Simulation summary

DFT-r2SCAN gives one excess Cl atom in PtAl2 (platinum dialuminide) (Fm-3m) (kick-out configuration on an Pt site) a distance from the Cl defect atom to the nearest Pt site of the perfect lattice of 0.61 Å.